Relaxed structures from a DFT study of interstitial Co in Ge (Fd-3m); at the measured lattice

They can include metastable forms, forms that only their symmetry keeps from distorting, and reference structures, such as a clean host or a free molecule. Many lattices were held, and may come from another functional. Learned potentials proposed many of the starting structures, and made any amorphous part.

A supercell with the defect (1 Co and 216 Ge atoms, charge +1, net moment 2 μB), relaxed in HSE06:
217
Lattice="-16.9712 0.0001 0 -0.0001 16.9732 0 0 0 -16.9735" pbc="T T T"
Ge -16.266 0.705 -16.265
Ge -10.608 0.703 -16.268
Ge -4.949 0.705 -16.267
Ge -13.439 3.533 -16.267
Ge -7.778 3.533 -16.267
Ge -2.121 3.533 -16.267
Ge -16.269 6.364 -16.268
Ge -10.609 6.364 -16.269
Ge -4.949 6.361 -16.268
Ge -13.439 9.195 -16.267
Ge -7.779 9.194 -16.27
Ge -2.119 9.192 -16.269
Ge -16.267 12.023 -16.267
Ge -10.611 12.024 -16.268
Ge -4.949 12.024 -16.269
Ge -13.439 14.852 -16.267
Ge -7.78 14.855 -16.269
Ge -2.122 14.851 -16.266
Ge -12.024 2.116 -14.857
Ge -6.363 2.119 -14.856
Ge -0.707 2.121 -14.854
Ge -14.856 4.948 -14.858
Ge -9.192 4.953 -14.859
Ge -3.532 4.951 -14.856
Ge -12.02 7.781 -14.859
Ge -6.364 7.78 -14.86
Ge -0.707 7.78 -14.853
Ge -14.853 10.61 -14.856
Ge -9.192 10.608 -14.86
Ge -3.529 10.614 -14.859
Ge -12.021 13.441 -14.856
Ge -6.359 13.444 -14.859
Ge -0.705 13.44 -14.855
Ge -14.851 16.266 -14.854
Ge -9.192 16.267 -14.853
Ge -3.533 16.268 -14.855
Ge -4.937 9.184 -13.45
Ge -13.439 0.704 -13.437
Ge -7.777 0.704 -13.439
Ge -2.121 0.705 -13.438
Ge -16.268 3.533 -13.437
Ge -10.599 3.524 -13.448
Ge -4.945 3.53 -13.443
Ge -13.447 6.374 -13.448
Ge -7.771 6.357 -13.441
Ge -2.12 6.361 -13.438
Ge -16.267 9.196 -13.439
Ge -10.615 9.202 -13.441
Ge -13.442 12.028 -13.443
Ge -7.788 12.035 -13.45
Ge -2.119 12.024 -13.439
Ge -16.266 14.852 -13.438
Ge -10.611 14.853 -13.438
Ge -4.948 14.854 -13.439
Ge -12.064 4.908 -12.064
Ge -6.316 10.655 -12.069
Ge -14.856 2.115 -12.026
Ge -9.192 2.115 -12.022
Ge -3.532 2.119 -12.024
Ge -6.359 4.946 -12.029
Ge -0.707 4.949 -12.025
Ge -14.857 7.781 -12.022
Ge -9.192 7.781 -12.042
Ge -3.528 7.78 -12.022
Ge -12.026 10.614 -12.029
Ge -0.706 10.611 -12.026
Ge -14.852 13.441 -12.024
Ge -9.192 13.445 -12.022
Ge -3.529 13.444 -12.028
Ge -12.023 16.266 -12.025
Ge -6.361 16.267 -12.026
Ge -0.706 16.267 -12.026
Ge -10.653 6.32 -10.652
Ge -7.73 9.243 -10.658
Ge -16.269 0.702 -10.606
Ge -10.609 0.702 -10.608
Ge -4.949 0.705 -10.61
Ge -13.449 3.523 -10.597
Ge -7.772 3.531 -10.616
Ge -2.122 3.533 -10.609
Ge -16.27 6.363 -10.608
Ge -4.947 6.358 -10.616
Ge -13.44 9.201 -10.616
Ge -2.118 9.194 -10.608
Ge -16.267 12.024 -10.61
Ge -10.615 12.026 -10.616
Ge -4.937 12.036 -10.598
Ge -13.439 14.852 -10.609
Ge -7.778 14.855 -10.608
Ge -2.118 14.855 -10.607
Ge -12.021 2.113 -9.193
Ge -6.366 2.116 -9.195
Ge -0.708 2.121 -9.194
Ge -9.193 4.933 -9.194
Ge -14.858 4.951 -9.193
Ge -3.529 4.954 -9.195
Ge -12.039 7.779 -9.194
Co -9.186 7.786 -9.201
Ge -6.346 7.78 -9.195
Ge -0.707 7.78 -9.195
Ge -14.856 10.607 -9.195
Ge -9.192 10.627 -9.195
Ge -3.527 10.608 -9.194
Ge -12.019 13.444 -9.195
Ge -6.364 13.446 -9.194
Ge -0.706 13.438 -9.195
Ge -14.85 16.266 -9.194
Ge -9.192 16.266 -9.194
Ge -3.534 16.267 -9.195
Ge -13.44 0.702 -7.774
Ge -7.78 0.702 -7.778
Ge -2.12 0.703 -7.778
Ge -16.269 3.532 -7.774
Ge -10.617 3.53 -7.77
Ge -4.94 3.524 -7.788
Ge -13.442 6.355 -7.77
Ge -2.119 6.363 -7.778
Ge -16.269 9.193 -7.778
Ge -4.947 9.201 -7.772
Ge -13.447 12.033 -7.788
Ge -7.771 12.026 -7.771
Ge -2.12 12.024 -7.775
Ge -16.269 14.853 -7.778
Ge -10.609 14.854 -7.778
Ge -4.949 14.854 -7.776
Ge -7.734 6.318 -7.734
Ge -10.653 9.238 -7.734
Ge -14.854 2.118 -6.364
Ge -9.194 2.114 -6.366
Ge -3.53 2.116 -6.363
Ge -12.027 4.945 -6.36
Ge -0.708 4.949 -6.363
Ge -14.857 7.778 -6.366
Ge -3.529 7.781 -6.368
Ge -6.359 10.614 -6.36
Ge -0.706 10.61 -6.363
Ge -14.855 13.443 -6.363
Ge -9.192 13.445 -6.367
Ge -3.532 13.441 -6.365
Ge -12.023 16.265 -6.363
Ge -6.362 16.268 -6.363
Ge -0.707 16.266 -6.364
Ge -6.322 4.907 -6.321
Ge -9.193 7.779 -6.348
Ge -12.064 10.65 -6.321
Ge -16.268 0.703 -4.947
Ge -10.612 0.703 -4.947
Ge -4.95 0.704 -4.948
Ge -13.443 3.529 -4.943
Ge -7.79 3.523 -4.937
Ge -2.121 3.533 -4.947
Ge -16.269 6.36 -4.947
Ge -10.617 6.355 -4.945
Ge -4.939 6.374 -4.938
Ge -13.449 9.183 -4.937
Ge -7.772 9.201 -4.946
Ge -2.121 9.195 -4.948
Ge -16.267 12.023 -4.948
Ge -10.598 12.034 -4.938
Ge -4.945 12.028 -4.944
Ge -13.439 14.852 -4.947
Ge -7.777 14.853 -4.947
Ge -2.121 14.852 -4.948
Ge -12.022 2.118 -3.533
Ge -6.361 2.116 -3.53
Ge -0.707 2.12 -3.535
Ge -14.853 4.95 -3.532
Ge -3.53 4.948 -3.53
Ge -9.194 4.952 -3.528
Ge -12.02 7.778 -3.528
Ge -6.365 7.781 -3.53
Ge -0.708 7.779 -3.536
Ge -14.856 10.611 -3.53
Ge -9.191 10.607 -3.529
Ge -3.532 10.61 -3.534
Ge -12.024 13.444 -3.53
Ge -6.363 13.441 -3.533
Ge -0.707 13.439 -3.536
Ge -14.851 16.267 -3.535
Ge -9.193 16.266 -3.536
Ge -3.534 16.266 -3.536
Ge -13.439 0.704 -2.118
Ge -7.781 0.702 -2.117
Ge -2.122 0.705 -2.12
Ge -16.268 3.532 -2.118
Ge -10.612 3.532 -2.118
Ge -4.949 3.533 -2.118
Ge -13.44 6.36 -2.117
Ge -7.779 6.363 -2.116
Ge -2.119 6.363 -2.117
Ge -16.269 9.191 -2.117
Ge -10.609 9.193 -2.116
Ge -4.949 9.195 -2.119
Ge -13.439 12.023 -2.118
Ge -7.777 12.024 -2.118
Ge -2.121 12.023 -2.12
Ge -16.267 14.851 -2.12
Ge -10.609 14.854 -2.117
Ge -4.95 14.852 -2.12
Ge -14.851 2.121 -0.708
Ge -9.193 2.121 -0.708
Ge -3.533 2.121 -0.707
Ge -12.023 4.949 -0.706
Ge -6.362 4.949 -0.708
Ge -0.706 4.949 -0.707
Ge -14.851 7.779 -0.707
Ge -9.192 7.78 -0.708
Ge -3.534 7.78 -0.708
Ge -12.023 10.611 -0.708
Ge -6.361 10.611 -0.708
Ge -0.706 10.611 -0.709
Ge -14.851 13.44 -0.707
Ge -9.192 13.439 -0.708
Ge -3.533 13.44 -0.71
Ge -12.023 16.267 -0.707
Ge -6.361 16.267 -0.708
Ge -0.707 16.267 -0.708
